Ge2Sn [I-4m2], (100)-oriented surface, 8.4 Å film, hydrogen-capped by DFT (r2SCAN) -> surface energy relative to the bulk and H2 molecules 0.373 J/m²